Calculated properties

CsBaPtAu in Pmmn was studied in r2SCAN, where its mean atomic volume equals 34 Å³ per atom.
Within r2SCAN, Li₄MgGa₂SnO₈ in P4₃ is found to have a volumetric mass density of 4.90 g/cm³, a decomposition energy (negative if stable) of 40 meV/atom and a cohesive energy Ec of 4.69 eV per atom.
In₂GaAlAs₄ in I-4 was studied in r2SCAN, where its K0 equals 66 GPa.
Within r2SCAN+rVV10, TiTa₂Si₆ in C222 is found to have a mean atomic volume of 14 Å³ per atom.
alpha-quartz SiO2 in P3221 was studied in r2SCAN, where its formation energy equals -3.0 eV per atom. In experiments on it, the formation enthalpy is -911 kJ/mol (α quartz, 298.15 K).
Within rev-vdW-DF2, Zr₂TeI₂ in Cm is found to have a formation energy of -0.9 eV per atom.
Ba2ThN2 in R-3m was studied in r2SCAN+U, where its formation energy equals -1.1 eV per atom.
CsSc3Te4 in P-3m1 was studied in PBEsol, where its net spin moment equals 0.0 Bohr magnetons per atom.
Within r2SCAN, VIrSi in F-43m is found to have a volumetric mass density of 9.67 g/cm³, a decomposition energy (negative if stable) of 62 meV/atom and a cohesive energy Ec of 6.23 eV per atom.
A Pd-on-Ag substitution (Pd_Ag) in AgMgCdAlS₄ in I-4 was studied in the study of a defect (r2SCAN+rVV10, along one configuration coordinate), where its room-temperature linewidth of the acceptor emission band equals 0.39 eV and its Huang–Rhys parameter S of the defect center equals 18.7.
Within r2SCAN, MoO₃ in P2₁2₁2₁ is found to have a volumetric mass density of 3.97 g/cm³, a decomposition energy (negative if stable) of 6 meV/atom and a cohesive energy Ec of 5.60 eV per atom. Experiment gives MoO3 (orthorhombic, Pnma) a density of 4.692 g/cm³. Experiment gives MoO3 (rhombic, Pnma) a cohesive energy of 5.5367 eV per atom (0 K).
EuCoP in P63/mmc was studied in r2SCAN, where its net spin moment equals 1.9 Bohr magnetons per atom.
Sr(NO₃)₂ in P2₁/m (without spin polarization) was studied in r2SCAN+rVV10, where its volumetric mass density equals 2.95 g/cm³ and its cohesive energy Ec equals 4.35 eV per atom. In the lab, Sr(NO3)2 (Pa-3) shows a density of 2.93 g/cm³.
LuW₂SiS₇ in P312 was studied in HSE06+D3, where its net spin moment equals 0.0 Bohr magnetons per atom.
Ni₂P in Fm-3m was studied in r2SCAN, where its volumetric mass density equals 7.00 g/cm³, its decomposition energy (negative if stable) equals -33 meV/atom, its cohesive energy Ec equals 4.75 eV per atom and its electronic density of states at the Fermi level N(EF) equals 0.76 per eV per atom. Experiment gives Ni2P (hexagonal, P-62m) a density of 7.33 g/cm³ (theoretical density).
Within r2SCAN, CaTaSbO₆(210) in Pna2₁ is found to have a surface energy per unit area of 1.2 J m⁻².